DFT results

Ca₂Ti₂S₃O₃ [Fmm2, No. 42] by r²SCAN+D3(BJ) (remark: doubtful: it includes the strain energy of another functional's geometry) → CaTiO₃–CaTiS₃ mixing energy (I4/mcm endmembers as reference) 31.96 meV atom⁻¹
Ca2Ti2SO5 [Fmm2] by MACE-MPA-0 (machine-learned potential) (remark: doubtful: the cell and its end members may not have kept one structure) → CaTiO₃–CaTiS₃ mixing energy (I4/mcm endmembers as reference) -20.14 meV atom⁻¹